Computed values

formula  case  functional  remark  binding energy Eb of the tungsten 4f7/2 level with respect to the Fermi energy after calibration to one experimental line [eV]  XPS chemical shift of W 4f7/2 from the substrate component [eV]  ΔBE_initial(W 4f7/2) vs. substrate peak [eV]  final-state (screening) contribution to the W 4f7/2 binding energy shift from the substrate line [eV]
bare W(110)  surface W atom (bonded to 10 W, and to F of the adsorbate; 0.2 Å above the adsorbate-free surface's top heavy atom; one of 2 alike) beside reacted SF6 (split into FS (on W) and 5 × F (on W)), coverage 0.88 per nm²  r²SCAN ΔSCF on r²SCAN+rVV10 geometries  its lab check passed, but had no case like this; other products may be lower  31.79  0.40  0.51  -0.11